Within RPBE ΔSCF on r2SCAN+rVV10 geometries, a surface Cu atom (bonded to 9 Cu, and to 2 C of the adsorbate; 0.1 Å above the adsorbate-free surface's top heavy atom) beside intact adsorbed hexafluoroacetylacetone (enol) on bare Cu(111) slab (surface coverage 1.14 nm⁻²) (remark: its lab check passed, but had no case like this) is found to have a Cu 2p3/2 BE (vs. E<sub>F</sub>, one-point calibration to experiment) of 932.82 eV and a Cu 2p3/2 binding energy shift relative to the substrate peak of 0.01 eV.